First-principles data

We ran PBE0-D3(BJ) on r²SCAN+rVV10 geometries on the reaction Al-O + HCl → Al-Cl + H-O of one molecule with one Al-O bond in amorphous Zr2Al2O7 (at one 1.83 Å bond picked as typical, with the attacked Al bonded to 4 O, and the leaving O to 3 Al and 1 Zr at angles of 92°, 101° and 110° to the bond) (remark: a learned potential made the glass; the molecule falls apart with no barrier; the attacked bond doesn't fully break) and found that its calculated gap of the cell at Γ (in the product) is 5.63 eV.
We ran PBE0-D3(BJ) on r²SCAN+rVV10 geometries on the reaction Si-Si + H2S → Si-SH + H-Si of one molecule with one Si-Si bond in a-Si:H with C_H = 10 at.% (simulation cell: H12Si108) (one 2.35 Å Si–Si′ bond selected for low TS energy, attacked Si with 4 Si nearest neighbors, leaving Si′ with 4, ∠Si–Si′–Si = 99°, 104°, 119° from this bond) (remark: a learned potential made the glass) and found that its calculated gap of the cell at Γ (before the molecule comes) is 2.23 eV, its calculated gap of the cell at Γ (with the molecule beside it, before it reacts) is 2.15 eV and its calculated gap of the cell at Γ (in the product) is 2.03 eV.
We ran PBE0-D3(BJ) on r²SCAN+rVV10 geometries on the reaction Ta-N + NH3 → Ta-NH2 + H-N of one molecule with one Ta-N bond in amorphous Ta3N5 network (at one representative 2.08 Å Ta–N bond, attacked Ta coordinated by 6 N, leaving N by 4 Ta at 99°, 103° and 110° to that bond) (remark: a learned potential made the glass) and found that its calculated gap of the cell at Γ (before the molecule comes) is 3.05 eV.
When the reaction Si-N + H2 → Si-H + H-N of one molecule with one Si-N bond in amorphous Si4O5N2 network (one site chosen for a low TS energy: bond length 1.8 Å, Si under attack bound to 3 N and 1 O, departing N bound to 3 Si at 88° and 129° from the bond) is calculated with PBE0-D3(BJ) on r²SCAN+rVV10 geometries (remark: a learned potential made the glass), the calculated gap of the cell at Γ (before the molecule comes) is 5.80 eV, the calculated gap of the cell at Γ (with the molecule beside it, before it reacts) is 5.85 eV, the calculated gap of the cell at Γ (at the transition state) is 5.96 eV and the calculated gap of the cell at Γ (in the product) is 5.96 eV.
When the reaction Si-N + CH3OH → Si-OCH3 + H-N of one molecule with one Si-N bond in amorphous SiBCN with 8% H (modelled as Si28B24N54C8H10) (at one 1.79 Å bond picked as typical, with the attacked Si bonded to 4 N, and the leaving N to 3 Si at angles of 114° and 132° to the bond) is calculated with r²SCAN+rVV10 (remark: the glass is a bond-switching model; this glass's gap and easiest reactions may be those of defects; the attacked bond doesn't fully break), the calculated gap of the cell at Γ (at the transition state) is 2.66 eV and the calculated gap of the cell at Γ (in the product) is 2.74 eV.
When the reaction Ti-O + NH3 → Ti-NH2 + H-O of one molecule with one Ti-O bond in amorphous SrTiO3 network (at one 1.92 Å bond picked as typical, with the attacked Ti bonded to 5 O, and the leaving O to 3 Ti and 2 Sr at angles of 84°, 92°, 102° and 114° to the bond) is calculated with PBE0-D3(BJ) on r²SCAN+rVV10 geometries (remark: a learned potential made the glass), the calculated gap of the cell at Γ (before the molecule comes) is 5.25 eV and the calculated gap of the cell at Γ (with the molecule beside it, before it reacts) is 5.30 eV.
When the reaction Se-Se + HBr → Se-Br + H-Se of one molecule with one Se-Se bond in amorphous GeSe2 (at one 2.34 Å bond picked as typical, with the attacked Se bonded to 1 Se and 1 Ge, and the leaving Se to 1 Se and 1 Ge at an angle of 102° to the bond) is calculated with PBE0-D3(BJ) on r²SCAN+rVV10 geometries (remark: a learned potential made the glass), the calculated gap of the cell at Γ (before the molecule comes) is 2.03 eV and the calculated gap of the cell at Γ (with the molecule beside it, before it reacts) is 2.18 eV.
When the reaction Te-O + H2O → Te-OH + H-O of one molecule with one Te-O bond in amorphous TeO2 network (for one representative 1.86 Å Te–O bond, attacked Te coordinated by 4 O, leaving O by 2 Te, Te–O–Te angle 156°) is calculated with PBE0-D3(BJ) on r²SCAN+rVV10 geometries (remark: a learned potential made the glass), the calculated gap of the cell at Γ (before the molecule comes) is 4.59 eV, the calculated gap of the cell at Γ (with the molecule beside it, before it reacts) is 4.58 eV, the calculated gap of the cell at Γ (at the transition state) is 4.42 eV and the calculated gap of the cell at Γ (in the product) is 4.44 eV.
We ran PBE0-D3(BJ) on r²SCAN+rVV10 geometries on the reaction In-O + HBr → In-Br + H-O of one molecule with one In-O bond in amorphous In2O3 network (site: one bond selected for low TS energy, length: 2.24 Å, attacked In neighbours: 5 O, leaving O neighbours: 4 In, angles to the bond at O: 97°, 101°, 135°) (remark: a learned potential made the glass; the molecule falls apart with no barrier) and found that its calculated gap of the cell at Γ (in the product) is 2.46 eV.
When the reaction La-O + HBr → La-Br + H-O of one molecule with one La-O bond in amorphous La2O3 (at one 2.41 Å bond picked as typical, with the attacked La bonded to 6 O, and the leaving O to 4 La at angles of 95°, 98° and 110° to the bond) is calculated with PBE0-D3(BJ) on r²SCAN+rVV10 geometries (remark: a learned potential made the glass; the molecule falls apart with no barrier; the attacked bond doesn't fully break), the calculated gap of the cell at Γ (in the product) is 5.59 eV.
When the reaction Si-O + HBr → Si-Br + H-O of one molecule with one Si-O bond in amorphous MgSiO3 network (at a representative 1.61 Å Si–O bond, with the attacked Si coordinated by 4 O, and the leaving O by 1 Si and 2 Mg at 112° and 125° to that bond) is calculated with PBE0-D3(BJ) on r²SCAN+rVV10 geometries (remark: a learned potential made the glass), the calculated gap of the cell at Γ (before the molecule comes) is 5.89 eV.
When the reaction Si-N + HBr → Si-Br + H-N of one molecule with one Si-N bond in Si-rich hydrogenated amorphous silicon nitride (a-SiN:H, 13 at.% H, Si52N56H16 supercell) (at one 1.73 Å bond picked as typical, with the attacked Si bonded to 1 H and 3 N, and the leaving N to 1 H and 2 Si at angles of 107° and 149° to the bond) is calculated with PBE0-D3(BJ) on r²SCAN+rVV10 geometries (remark: the glass is a bond-switching model), the calculated gap of the cell at Γ (before the molecule comes) is 3.99 eV.